Simulation summary

unsupported 6-cation-layer Hf0.5Zr0.5O2 (001) slab cleaved from the tetragonal P42/nmc phase, hkl for a 3.6 × 3.6 × 5.2 Å cell, Hf/Zr planes alternating, +2 O (peroxide) per face per 26 Å² / r2SCAN+rVV10 (remark: not checked against measurements; it may have no barrier to the lower form; only metastable) / surface energy (mean of both faces, relative to the crystal and free O2 at 0 K): 2.07 J/m2 / energy relative to the bulk monoclinic (P21/c) phase and free O2 at 0 K: 647.0 meV per cation / energy above the lowest structure found for this film: 11 meV per cation / magnitude of the difference between its faces' vacuum levels: 0.00 eV